Calculated properties

cyclo[CCHCH(O)CHCH]* + O* → cyclo[CCCHCH(O)CH]* + OH* on Rh(100) | harmonic transition-state theory on rev-vdW-DF2 (remark: this method missed its lab check on barriers) | log10(k_f/s⁻¹) at 200 °C, per site at unit coverages: 1.3 | log10(k_f/s⁻¹) at 300 °C, per site at unit coverages: 3.3 | log10(k_f/s⁻¹) at 400 °C, per site at unit coverages: 4.7 | log10(k_rev/s⁻¹) at 300 °C, per site at unit coverages: 4.3
SiCl4* dissociation to SiCl3* and Cl* on the Co/Si-terminated CoSi(100) surface at a preadsorbed CH2CHCH2 coverage of 3.4 nm⁻², lateral cell area: 1.17 nm² | harmonic transition-state theory on r2SCAN+rVV10//rev-vdW-DF2 (remark: the same calculation in rev-vdW-DF2 missed its lab check on clean surfaces' barriers; the energy of spin polarization is rev-vdW-DF2's; the layer rearranges into a higher form than its reference, and a lower one may exist; the slab's lower magnetic state isn't used; may be too fast, as any rise to the separated fragments isn't counted) | lg(k_fwd/s⁻¹) at 200 °C: 0.3 | lg(k_fwd/s⁻¹) at 300 °C: 2.4 | lg(k_fwd/s⁻¹) at 400 °C: 4.0 | log10 γ (reaction probability per gas-phase collision with the surface, no blocking by the layer, 300 °C): -9.9
elementary step N2H4* → NH2NH* + H* over Mo(321) in the presence of 1.2 adsorbed PhEt molecules per nm², 1.67 nm² cell, PhEt: ethylbenzene | harmonic transition-state theory on optB88-vdW//rev-vdW-DF2 (remark: the same calculation in rev-vdW-DF2 missed its lab check on clean surfaces' barriers) | lg(k_fwd/s⁻¹) at 200 °C: 8.5 | lg(k_fwd/s⁻¹) at 300 °C: 9.3 | lg(k_fwd/s⁻¹) at 400 °C: 9.9 | log10(k_rev/s⁻¹) at 300 °C, per site at unit coverages: -1.9
the reaction RuCp2* → Ru(Cp)* + (Cp)* on Al-terminated RuAl(100) precovered with 14.9 Al per nm², 1.61 nm² cell | harmonic transition-state theory on RPBE//rev-vdW-DF2 (remark: the layer is metastable; DFT didn't follow the whole path; may be too fast, as any rise to the separated fragments isn't counted; the reactant is unbound in this method, so this means little) | lg(k_fwd/s⁻¹) at 200 °C: 12.0 | lg(k_fwd/s⁻¹) at 300 °C: 12.2 | lg(k_fwd/s⁻¹) at 400 °C: 12.3
the reaction dmap* → CH3N(CH3)CH2C(CH3)O* + H* on Ni/Si-terminated NiSi(111) precovered with 10.4 O per nm², 1.16 nm² cell, dmap: 1-dimethylamino-2-propoxide | harmonic transition-state theory on rev-vdW-DF2 (remark: this method missed its lab check on clean surfaces' barriers; the surface itself rearranges; the layer rearranges into a lower form than its reference; the layer has a lower arrangement that the search missed; counts from the reactant's rearranged layer; the search may have missed a lower arrangement of the layer; may include a further rebuilding of the surface) | lg(k_fwd/s⁻¹) at 200 °C: -3.7 | lg(k_fwd/s⁻¹) at 300 °C: -0.7 | lg(k_fwd/s⁻¹) at 400 °C: 1.4
elementary step HCOOH* → COOH* + H* over Ru(10-15) in the presence of 1.8 adsorbed PhEt molecules per nm², 1.69 nm² cell, PhEt: ethylbenzene | harmonic transition-state theory on rev-vdW-DF2 (remark: this method missed its lab check on clean surfaces' barriers; an adsorbed state may be short-lived; the saddle is mainly another motion than the bond's breaking) | lg(k_fwd/s⁻¹) at 200 °C: 11.9 | lg(k_fwd/s⁻¹) at 300 °C: 12.1 | lg(k_fwd/s⁻¹) at 400 °C: 12.2
*Mo(HI)(NH)I → *Mo(NH)I + *HI on β-Mo2N(001) (Mo/N-terminated) | harmonic transition-state theory on RPBE//rev-vdW-DF2 (remark: the program warned about an electronic state) | lg(k_fwd/s⁻¹) at 200 °C: 12.2 | lg(k_fwd/s⁻¹) at 300 °C: 12.3 | lg(k_fwd/s⁻¹) at 400 °C: 12.4 | log10(k_rev/s⁻¹) at 300 °C, per site at unit coverages: 10.9
elementary step Ir(1,5-cyclooctadiene)(cyclopentadienyl)* + O* → Ir(cyclo[CH2CH2CHCHCH2CHCHCH])(cyclopentadienyl)* + OH* over Ir(100), cod: 1,5-cyclooctadiene | harmonic transition-state theory on RPBE//rev-vdW-DF2 | log10(k_f/s⁻¹) at 200 °C, per site at unit coverages: -0.4 | log10(k_f/s⁻¹) at 300 °C, per site at unit coverages: 1.9 | log10(k_f/s⁻¹) at 400 °C, per site at unit coverages: 3.5
the reaction Al(CH3CH(CH2)CH3)3* → Al(CH3CH(CH2)CH3)2* + CH3CH(CH2)CH3* on Al/Cu-terminated η2-CuAl(001) (axes b < c < a) | harmonic transition-state theory on optB88-vdW//rev-vdW-DF2 (remark: the same calculation in rev-vdW-DF2 missed its lab check on barriers; a pose with a barely broken bond is lower) | lg(k_fwd/s⁻¹) at 200 °C: 10.7 | lg(k_fwd/s⁻¹) at 300 °C: 11.0 | lg(k_fwd/s⁻¹) at 400 °C: 11.2
reaction Ni(CH2CHCH2)(Cp)* → Ni(CH2CHCH2)* + (Cp)* on Al/Ni-terminated NiAl(110) precovered with 10.7 H per nm², lateral cell area: 0.94 nm² | harmonic transition-state theory on rev-vdW-DF2 (remark: this method missed its lab check on clean surfaces' barriers; a lower path may have been missed; DFT didn't follow the whole path; may be too fast, as any rise to the separated fragments isn't counted) | lg(k_fwd/s⁻¹) at 200 °C: 3.4 | lg(k_fwd/s⁻¹) at 300 °C: 5.0 | lg(k_fwd/s⁻¹) at 400 °C: 6.1 | log10 γ (reaction probability per gas-phase collision with the surface, no blocking by the layer, 300 °C): -7.3
reaction Cu(hfac)(cod)* → Cu(cyclo[CCH2CH2CHCHCH2CH2CH])(hfac)* + H* on Al-terminated θ-CuAl2(001) precovered with 13.7 H per nm², 1.83 nm² cell, cod: 1,5-cyclooctadiene, hfac: hexafluoroacetylacetonate | harmonic transition-state theory on optB88-vdW//rev-vdW-DF2 (remark: the same calculation in rev-vdW-DF2 missed its lab check on clean surfaces' barriers; the surface itself rearranges; the layer rearranges into a higher form than its reference, and a lower one may exist; an adsorbed state may be short-lived; it may split as it lands; the barrier may be too high, as the path starts above the reactants' lowest state; may include a further rebuilding of the surface; a lower path, on which other bonds change too, may exist; may be too fast, as any rise to the separated fragments isn't counted) | lg(k_fwd/s⁻¹) at 200 °C: -15.0 | lg(k_fwd/s⁻¹) at 300 °C: -10.2 | lg(k_fwd/s⁻¹) at 400 °C: -6.8
hydrogen transfer to the surface (SiH3CH3* → SiH2CH3* + H*) on Si-terminated C54-TiSi2(111) with an initial Br adatom density of 8.8 nm⁻², lateral cell area: 1.36 nm² | harmonic transition-state theory on optB88-vdW//rev-vdW-DF2 (remark: the same calculation in rev-vdW-DF2 missed its lab check on clean surfaces' barriers; the surface itself rearranges; an adsorbed state may be short-lived; the layer has a lower arrangement that the search missed; the search may have missed a lower arrangement of the layer; may include a further rebuilding of the surface; the layer is metastable) | lg(k_fwd/s⁻¹) at 200 °C: 0.0 | lg(k_fwd/s⁻¹) at 300 °C: 1.8 | lg(k_fwd/s⁻¹) at 400 °C: 3.2
SiH2I(a) → SiH2(a) + I(a) on CoSi2(110)-Co/Si | harmonic transition-state theory on r2SCAN+rVV10//rev-vdW-DF2 (remark: the same calculation in rev-vdW-DF2 missed its lab check on barriers) | lg(k_fwd/s⁻¹) at 200 °C: 13.0 | lg(k_fwd/s⁻¹) at 300 °C: 12.9 | lg(k_fwd/s⁻¹) at 400 °C: 12.9 | log10(k_rev/s⁻¹) at 300 °C, per site at unit coverages: 8.3
the reaction HfCp(NH)Cl2* → Hf(HCl)CpNCl* on Hf/N-terminated HfN(100) | harmonic transition-state theory on r2SCAN+rVV10//rev-vdW-DF2 (remark: the same calculation in rev-vdW-DF2 missed its lab check on barriers; no saddle, and the path may rise further) | lg(k_fwd/s⁻¹) at 200 °C: -20.2 | lg(k_fwd/s⁻¹) at 300 °C: -14.1 | lg(k_fwd/s⁻¹) at 400 °C: -9.8 | decadic logarithm of the backward rate coefficient in s⁻¹ at 300 °C: 8.4
PtF3(ads) → PtF2(ads) + F(ads) on the Pt(111) surface | harmonic transition-state theory on rev-vdW-DF2 (remark: this method missed its lab check on barriers) | lg(k_fwd/s⁻¹) at 200 °C: 3.0 | lg(k_fwd/s⁻¹) at 300 °C: 4.7 | lg(k_fwd/s⁻¹) at 400 °C: 5.9 | log10(k_rev/s⁻¹) at 300 °C, per site at unit coverages: 7.2